First-principles data

Within r²SCAN+rVV10, an N atom (in C8H20HfN2; bonded to 2 C and Hf, and to Hf of the surface) of the adsorbed product of the step O-H* + O-Hf(NEt2)3* → (O)2Hf(NEt2)2* + HNEt2 (earlier: Hf(NEt2)4 binds at O-H and loses NEt2 as HNEt2) on (-111)-oriented monoclinic HfO2 after surface hydroxylation (2.3 × 10¹⁴ terminal and 2.3 × 10¹⁴ bridging OH groups/cm²) (adsorption density 0.76 nm⁻²) (remark: the product may have lower forms) is found to have a shortest bond length N-C of 1.47 Å, a longest bond length N-C of 1.49 Å, a bond length N-Hf of 2.26 Å, a bond length N-Hf (to the surface) of 2.33 Å and a height above the adsorbate-free surface's top heavy atom of 0.7 Å. Within r²SCAN+rVV10, an N atom (in C9H23HfN3; bonded to 2 C and Hf) of the adsorbed product of the step O-Hf(NEtMe)3* + H → O-Hf(NEtMe)2(NMeCHMe)* + H2 (earlier: Hf(NEtMe)4 binds at O-H and loses NEtMe as HNEtMe) on (101)-oriented α-cristobalite SiO2 with a single-silanol surface concentration of 4.9 × 10¹⁴ cm⁻² (adsorption density 0.61 nm⁻²) (remark: the product may have lower forms) is found to have a shortest bond length N-C of 1.45 Å, a longest bond length N-C of 1.46 Å, a bond length N-Hf of 2.02 Å and a height above the adsorbate-free surface's top heavy atom of 2.5 Å. Within r²SCAN+rVV10, an N atom (in C5H5N; bonded to 2 C, and to Si of the surface) of reacted pyridine (inserted into a surface Si-Si bond) on F-terminated Si(100)-(2×1) (one F per dimer atom) (adsorption density 0.85 nm⁻²) (remark: other products may be lower) is found to have a shortest bond length N-C of 1.39 Å, a longest bond length N-C of 1.47 Å, a bond length N-Si (to the surface) of 1.74 Å and a height above the adsorbate-free surface's top heavy atom of -0.1 Å. An N atom (bonded to 2 C, and to Ru of the surface) of intact adsorbed 1,2,4-triazole on Ru(0001) (clean surface) (adsorption density 0.99 nm⁻²) was studied in r²SCAN+rVV10, where its shortest bond length N-C equals 1.37 Å, its longest bond length N-C equals 1.38 Å, its bond length N-Ru (to the surface) equals 2.14 Å and its height above the adsorbate-free surface's top heavy atom equals 2.2 Å. Within r²SCAN+rVV10, an N atom (in C8H23N4Zr; bonded to 2 C and Zr, and to 2 W of the surface) of reacted Zr(NMe2)4 (split into C8H23N4Zr (on W) and H (on W)) on W(110) (clean surface) (adsorption density 0.88 nm⁻²) (remark: other products may be lower) is found to have a shortest bond length N-C of 1.47 Å, a longest bond length N-C of 1.49 Å, a bond length N-Zr of 2.50 Å, a shortest bond length N-W (to the surface) of 2.24 Å, a longest bond length N-W (to the surface) of 2.31 Å and a height above the adsorbate-free surface's top heavy atom of 1.9 Å. Within r²SCAN+rVV10, an N atom (in C4H12N2Sn; bonded to 2 C and Sn, and to Mo of the surface) of reacted Sn(NMe2)4 (split into C4H12N2Sn (on Mo) and 2 × C2H6N (on Mo)) on bare Mo(110) (coverage 0.89 per nm²) (remark: other products may be lower) is found to have a shortest bond length N-C of 1.45 Å, a longest bond length N-C of 1.46 Å, a bond length N-Sn of 2.20 Å, a bond length N-Mo (to the surface) of 2.31 Å and a height above the adsorbate-free surface's top heavy atom of 2.4 Å. Within r²SCAN+rVV10, an N atom (bonded to 2 C and Zr, and to Zn of the surface) of intact adsorbed Zr(NMe2)4 on clean surface of InGaZnO4 in the amorphous phase (adsorption density 0.86 nm⁻²) (remark: one small patch, and a learned potential made the glass; partly dissociated, with a bond stretched by over 18%) is found to have a shortest bond length N-C of 1.46 Å, a longest bond length N-C of 1.48 Å, a bond length N-Zr of 2.29 Å, a bond length N-Zn (to the surface) of 2.05 Å and a height above the adsorbate-free surface's top heavy atom of 0.5 Å. An N atom (bonded to 2 C and Ti, and to Si of the surface) of intact adsorbed Ti(NMe2)4 on amorphous Si3N4 with NH2 and NH surface densities of 4.3 and 4.3 nm⁻², respectively (adsorption density 0.86 nm⁻²) was studied in r²SCAN+rVV10 (remark: one small patch, and a learned potential made the glass; the surface is metastable, as it has a lower form; partly dissociated, with a bond stretched by over 18%; a bond of the surface opens), where its shortest bond length N-C equals 1.48 Å, its longest bond length N-C equals 1.49 Å, its bond length N-Ti equals 2.34 Å, its bond length N-Si (to the surface) equals 1.83 Å and its height above the adsorbate-free surface's top heavy atom equals 0.4 Å. Within r²SCAN+rVV10, an N atom (bonded to 2 C, and to Al and Ru of the surface) of intact adsorbed pyridine on clean RuAl(110) surface (adsorption density 1.00 nm⁻²) is found to have a shortest bond length N-C of 1.40 Å, a longest bond length N-C of 1.44 Å, a bond length N-Al (to the surface) of 2.10 Å, a bond length N-Ru (to the surface) of 2.19 Å and a height above the adsorbate-free surface's top heavy atom of 1.6 Å.